Computed values

At the G0W0@ωB97X-D3(BJ)//ωB97X-D3(BJ) level, gaseous InCl2(Me-amd) (name: dichloro(N,N'-dimethylacetamidinato)indium) (remark: not checked against measurements) shows a BE of occupied level 2 (levels counted from the highest, degeneracies grouped) of 10.8 eV, a BE of occupied level 3 (levels counted from the highest, degeneracies grouped) of 11.0 eV, a BE of occupied level 4 (levels counted from the highest, degeneracies grouped) of 11.7 eV, a BE of occupied level 5 (levels counted from the highest, degeneracies grouped) of 11.8 eV, a BE of occupied level 6 (levels counted from the highest, degeneracies grouped) of 12.6 eV and a BE of occupied level 7 (levels counted from the highest, degeneracies grouped) of 13.9 eV.

At the rev-vdW-DF2 level, Cp adsorbed on Ni-terminated δ-Ni2Si(100) (axes b < a < c) precovered with 15.3 Si per nm² (1.05 nm² cell) shows a total net Bader charge summed over the adsorbate atoms of -1.65 e, a Δφ on adsorption of -0.46 eV and a highest unscaled harmonic adsorbate frequency ω_max of 3098 cm^-1.